Simulation summary

PBE run on rhombohedral CsGeCl₃, -0.75% biaxial strain in the (0001) plane finished: unit cell dimension a = 7.682 angstrom, c-axis length = 9.800 angstrom, calculated density = 3.102 g/cc, mean NN distance = 2.698 angstrom, shortest Cs–X distance (X in the first shell) = 3.850 angstrom, maximum distance from Cs to its first-shell neighbors = 4.035 angstrom [measured: unstrained CsGeCl3 (hexagonal): density = 3.15 g/cm³ (298 K)]
PBE+D3(BJ) run on WMo₃S₈ (P6̄m2, #187), -0.75% uniaxial strain along [11-20] finished: hole effective mass m_h* harmonically averaged over directions = 0.731 m_e, total energy per atom referenced to zero strain = 0.723 meV per atom, axial stress under uniaxial loading (tensile positive) = -1.668 GPa
r2SCAN run on BaCaHf2O6 (Amm2) finished: cell volume per atom = 14.2 Å³/atom
PBE run on GaAlAsSb (R3m), +2% biaxial strain in the (0001) plane finished: unit cell dimension a = 4.307 angstrom, c-axis length = 20.57 angstrom, calculated density = 4.422 g/cc, mean NN distance = 2.567 angstrom, shortest Sb–X distance (X in the first shell) = 2.658 angstrom, maximum distance from Sb to its first-shell neighbors = 2.692 angstrom
PET-MAD-S 1.6 (machine-learned potential) run on Sc₃In₂N₅ (R3̄m, #166) finished: cell volume per atom = 11.8 Å³/atom
PBEsol run on TiSSe, two-dimensional (2D) nanosheet, on the lattice of ZrSSe finished: ionization energy = 5.79 eV
PBEsol run on Mg₂PCl (R3m, #160) (remark: doubtful: the gap is so narrow that the bands may be inverted) finished: average electron effective mass = 0.16 m_e
PBE run on MnFe2Pd4Pt5 (Pmm2), +2% uniaxial strain along [010], other dimensions held finished: density of states within about 0.4 eV of the Fermi energy = 0.866 states/eV per atom, spin polarisation in the vicinity of the Fermi level = -22.44 %, highest spin moment of any atom = 3.937 μ_B
MACE-MPA-0 (machine-learned potential) run on InGa2BAs4 (P3m1) finished: heat of formation = -0.03 eV atom⁻¹
PBEsol run on siderite (FeCO3) (R-3c), +3% uniaxial strain along [1-100], other dimensions held finished: density of states within about 0.2 eV of the Fermi energy = 0.939 states/eV per atom, spin polarisation in the vicinity of the Fermi level = -100 %, highest spin moment of any atom = 3.400 μ_B, total energy per atom referenced to zero strain = 5.309 meV per atom, axial stress under uniaxial loading (tensile positive) = 6.090 GPa [measured: unstrained FeCO3 (calcite type, R-3c): ordered moment = 5 μB (for Fe, neutron diffraction)]
PBE+D3 run on 2H delafossite AuAlO₂, +0.5% biaxial strain in the (0001) plane finished: calculated lowest direct bandgap = 1.889 eV
PBE run on Pb₂SeTe (R3m, #160) finished: cell volume per atom = 42.9 Å³/atom